{"formula": "2H-SnS₂", "case": "nanosheet, 2 layers", "lab value": "SnS2 (P-3m1): electron affinity 4.16 eV (single crystal, 300 K, slight surface contamination, possible band bending, XPS and IPES)", "xc": "PBE+D3(BJ)", "E_vac − E_CBM [eV]": 5.23}
{"formula": "ordered In₀.₅Al₀.₅Sb(112̄0) surface", "sg": "R3m", "case": "6.7 Å film", "xc": "r²SCAN", "E_vac − E_CBM [eV]": 4.72}
{"formula": "SnBiSbTe4", "sg": "R3m", "case": "sheet, 1 layer", "xc": "DFT-LDA", "E_vac − E_CBM [eV]": 4.54}
{"formula": "Na₃PN₂O₆(010) surface", "sg": "Imm2", "case": "10.5 Å film", "xc": "revPBE", "E_vac − E_CBM [eV]": 2.56}
{"formula": "HgZnSe2", "sg": "P3m1", "case": "(11-20) surface, 8.3 Å film", "xc": "PBE+D3(BJ)", "E_vac − E_CBM [eV]": 4.31}
{"formula": "Al₂InSb₃(112̄0) surface", "sg": "P3m1", "case": "4.4 Å film", "xc": "GGA-PBEsol", "E_vac − E_CBM [eV]": 3.74}
{"formula": "brannerite-type CdV2O6", "sg": "C2/m", "case": "(010) surface, 5.3 Å film", "xc": "vdW-DF-C09", "E_vac − E_CBM [eV]": 4.89}
{"formula": "zinc-blende GaAs", "sg": "F-43m", "case": "(110) surface, 4.0 Å film", "lab value": "electron affinity 4.07 eV (single crystal, (110) face, photoelectric threshold minus gap)", "xc": "HSE", "E_vac − E_CBM [eV]": 3.39}
{"formula": "Sn₃TiS₇Se", "sg": "Cm", "case": "nanosheet, 1 layer", "xc": "r2SCAN+D3(BJ)", "E_vac − E_CBM [eV]": 5.96}
{"formula": "ordered Mg₀.₅Zn₀.₅Se(101̄0) surface", "sg": "P6₃mc", "case": "10.6 Å film", "xc": "vdW-DF-cx", "E_vac − E_CBM [eV]": 4.57}
{"formula": "zinc-blende Si₀.₅Ge₀.₅(110) surface", "case": "6.0 Å film, hydrogen-capped", "xc": "RPBE", "E_vac − E_CBM [eV]": 3.11}
{"formula": "BiSb₃TeSe₅", "case": "nanosheet", "xc": "GGA-PBEsol", "E_vac − E_CBM [eV]": 4.92}
{"formula": "ordered GaTe₀.₅Se₀.₅", "sg": "R3m", "case": "nanosheet, 1 layer", "xc": "HSE06@PBE", "remark": "doubtful", "E_vac − E_CBM [eV]": 3.48}
{"formula": "HfZrO4", "sg": "I41/a", "case": "(110) surface, 7.1 Å film", "xc": "GGA-PBE", "E_vac − E_CBM [eV]": 2.50}
{"formula": "H-LaBO₃(010) surface", "sg": "P2₁/m", "case": "10.3 Å film", "xc": "r²SCAN", "E_vac − E_CBM [eV]": 2.34}
{"formula": "Ge₃H", "case": "nanosheet, with F for the outermost H", "xc": "r²SCAN", "E_vac − E_CBM [eV]": 7.20}
{"formula": "HfS2", "sg": "I-42d", "case": "(110) surface, 5.8 Å film", "xc": "GGA-PBEsol", "remark": "doubtful: the cells may differ in a second way, such as a distortion that only some of them made, so their differences needn't come from the stated change", "E_vac − E_CBM [eV]": 4.77}
{"formula": "AgP2", "sg": "P21/c", "case": "(001) surface, 7.2 Å film", "xc": "PBE+D3", "E_vac − E_CBM [eV]": 5.07}
{"formula": "wurtzite AlN", "sg": "P63mc", "case": "(10-10) surface, 8.1 Å film", "lab value": "AlN (wurtzite, P63mc): electron affinity 1.9 eV (298 K)", "xc": "HSE06+D3(BJ)-ATM", "E_vac − E_CBM [eV]": 2.58}
{"formula": "BiSbSeTe2", "sg": "P2/m", "case": "sheet, 2 layers", "xc": "PBE+D3", "E_vac − E_CBM [eV]": 4.51}
{"formula": "ZnMnS₂(112̄0) surface", "sg": "P3m1", "case": "7.7 Å film", "xc": "DFT-LDA", "remark": "not the ground state", "E_vac − E_CBM [eV]": 4.27}
{"formula": "GaS", "sg": "P6₃mc", "case": "nanosheet, 3 layers", "xc": "r2SCAN+D3(BJ)", "E_vac − E_CBM [eV]": 3.89}
{"formula": "cubic BAs(110) surface", "case": "8.5 Å film", "xc": "r²SCAN", "E_vac − E_CBM [eV]": 4.71}
{"formula": "GaAlAsBi(112̄0) surface", "sg": "R3m", "case": "8.6 Å film", "xc": "DFT-LDA", "E_vac − E_CBM [eV]": 4.25}
{"formula": "BiSbTe₃", "sg": "Cm", "case": "nanosheet, 2 layers", "xc": "DFT-LDA", "remark": "doubtful", "E_vac − E_CBM [eV]": 4.14}
{"formula": "AlGaO₃(112̄0) surface", "sg": "R3̄", "case": "7.3 Å film", "xc": "PW91", "E_vac − E_CBM [eV]": 4.86}
{"formula": "rhombohedral Sb2Se3", "sg": "R-3m", "case": "sheet, 3 layers", "lab value": "Sb2Se3 (Pnma): electron affinity 4.15 eV", "xc": "PBE+D3(BJ)", "E_vac − E_CBM [eV]": 4.94}
{"formula": "Sn₂CGe(112̄0) surface", "sg": "R3m", "case": "7.8 Å film", "xc": "GGA-PBEsol", "E_vac − E_CBM [eV]": 4.14}
{"formula": "InAlAsSb", "sg": "P3m1", "case": "(11-20) surface, 6.5 Å film", "xc": "DFT-LDA", "E_vac − E_CBM [eV]": 4.54}
{"formula": "Bi₃SbTe₆", "sg": "Cm", "case": "nanosheet, 2 layers", "xc": "DFT-LDA", "E_vac − E_CBM [eV]": 4.72}
{"formula": "ZnCd₂STe₂(112̄0) surface", "sg": "P3m1", "case": "8.6 Å film", "xc": "GGA-PBEsol", "E_vac − E_CBM [eV]": 3.94}
{"formula": "SnSeS(110) surface", "sg": "Imma", "case": "10.6 Å film", "xc": "DFT-LDA", "E_vac − E_CBM [eV]": 5.49}